Calculations on the gas-phase protolysis In(CH3)3 + HN(CH3)2 → In(N(CH3)2)(CH3)2 + CH4 with PBE0-D3(BJ)//ωB97X-D3(BJ) yield a reaction enthalpy at 298 K of -44.9 kJ/mol.

Calculations on a defect pair of a Li-on-Al substitution and the H interstitial in aluminum nitride (AlN) (charge 0, spin 1/2, about Cs symmetry, nucleus: N with 4 Al at 1.88 to 1.90 Å, 2.9 Å from the atom with the most spin, mean of 2 alike) with HSE06 yield an isotropic ¹⁴N hyperfine coupling a of 2.84 MHz, an axial ¹⁴N hyperfine coupling b (A∥ = a + 2b) of 2.56 MHz, a quadrupole coupling eQVzz/h of ¹⁴N of 0.17 MHz, a field-gradient asymmetry η of 0.49, a net spin on the atom (in its Voronoi cell) of 0.043 electrons and a net s spin on the atom (in its PAW sphere) of 0.002 electrons.

With r2SCAN on HSE06 geometries, we obtain for Li on Zn's site next to Li on Zn's site in InGaZnO4 (P2/m) (Ga and Zn ordered in rows, charge -1, spin 1/2, about Cs symmetry, nucleus: Ga with 4 O at 1.84 to 1.86 Å, 2.64 Å from the atom with the most spin) (remark: the isotropic part lacks core polarization; in a test radical the isotropic part was over 25% off the all-electron value) an isotropic ⁶⁹Ga hyperfine coupling a of -38.8 MHz and an axial ⁶⁹Ga hyperfine coupling b (A∥ = a + 2b) of -0.33 MHz.

With r2SCAN, we obtain for a defect pair of a B antisite on the N site and the H interstitial in h-boron nitride (P63/mmc) (at the measured lattice, charge 0, Cs symmetry, local vibrational mode: the only one, mainly a stretch of B-H) an isotope shift of the harmonic wavenumber (D in place of the defect's H) of -610.1 cm-1, a harmonic H/D wavenumber ratio (D in place of the defect's H) of 1.350 and an isotope shift of the harmonic wavenumber (¹⁰B in place of ¹¹B at the defect's B) of 9.0 cm-1.

Calculations on W on Hf's site next to interstitial H in monoclinic HfO2 (P21/c) (net spin 2 μB at charge +1 and 1 μB at charge 0, in a metastable form at charge +1) with r2SCAN (remark: the spin is unsure; a lower electronic state was found; the carrier changes its orbital on the way; one vibration describes it poorly; from an extrapolated curve; such barriers missed their lab check, and real ones can be far lower) yield a Marcus capture barrier (electron capture at charge +1) of 0.04 eV.

With r2SCAN + T-matrix and Boltzmann transport, we obtain for a C-on-O substitution in rutile tin dioxide (charge state -1, 1 unpaired electron, free-carrier scattering neglected, directionally averaged) (remark: this method missed its lab check on dopants that give free carriers; the defect's scattering is probably a little low; leaves out scattering by the defect's spin or reorientation) a threshold defect concentration (lowering the lattice thermal conductivity at 300 K by 10%) of 1e+20 cm⁻³.

Calculations on a C atom (bonded to H and 2 C, and to 3 W of the surface) of intact adsorbed tricarbonyl(1,3-cyclohexadiene)ruthenium on pristine tungsten (110) substrate (adsorbed at an areal density of 0.88/nm²) with PBEsol ΔSCF on r2SCAN+rVV10 geometries (remark: not checked against measurements; partly dissociated, with a bond stretched by over 18%) yield a core-level C 1s binding-energy shift (relative to C bonded to H, 2 C and Ru in gaseous Ru(chd)(CO)3, 1.43, 1.51 and 2.22 Å from its heavy neighbours, after adding the adsorbate-free surface's work function) of -0.34 eV.

With ωB97M-V//ωB97X-D3(BJ), we obtain for MoI4 + HI → MoHI5 (gas phase, oxidative addition) (remark: this method missed its lab check on transition metals' reaction enthalpies) a reaction enthalpy at 298 K of 120.3 kJ/mol, a Gibbs energy of reaction at 100 °C and 1 bar of 175.5 kJ/mol, a Gibbs energy of reaction at 200 °C and 1 bar of 190.4 kJ/mol, a Gibbs energy of reaction at 300 °C and 1 bar of 205.2 kJ/mol and a Gibbs energy of reaction at 400 °C and 1 bar of 219.8 kJ/mol.

Calculations on single Sn atom on freestanding 1T-HfSe2 monolayer with two Se vacancies at nearest sites on opposite faces (at the highest point of the minimum-energy path through the sheet) with r2SCAN+rVV10 (remark: the spin state depends on the k-mesh) yield a Hirshfeld moment of Sn of 0.27 μB and a net spin moment of 0.0 μB.

With r2SCAN+rVV10, we obtain for 4H-SiC(0001), with one H on each top Si atom, after replacing 6.1 H per nm² by I (0.98 nm² cell) (remark: from a provisional projection; on the hexagonally stacked one of this polytype's two terraces) a mean I-Si ICOHP (added I bonded to 1 Si) of -5.42 eV and a mean I-Si bond order ICOBI (added I bonded to 1 Si) of 0.91.

With ωB97M-V/SMD//B3LYP-D4, we obtain for the aqueous cleavage of the Si-C bond of Si(OH)F2-CH2SiH3 (a cluster model of SiC or SiCO) by HF with H3O⁺ (3 extra explicit H2O, [preassociated etchant] = 1 M, associative mechanism) (remark: this method missed its lab check; the change with temperature is unreliable) a Gibbs energy barrier at 80 °C (largest rise from the reactants or any minimum reached first) of 154.8 kJ/mol and a log10 of the Eyring rate per bond in s⁻¹ (80 °C, 1 mol/L of preassociated etchant) of -10.0.

Calculations on a C atom (in C11H19O2; bonded to 4 C; one of 2 alike) of reacted 2,2,6,6-tetramethyl-3,5-heptanedione (enol) (split into C11H19O2 (on Mo) and H (on O)) on p(2×1)-O/Mo(110) (0.5 ML, threefold hollow) (adsorbed at an areal density of 0.55/nm²) with PBEsol ΔSCF on r2SCAN+rVV10 geometries (remark: its lab check passed, but had no case like this; other products may be lower) yield a core-level C 1s binding energy (from the Fermi level, calibrated to one measured line) of 285.55 eV.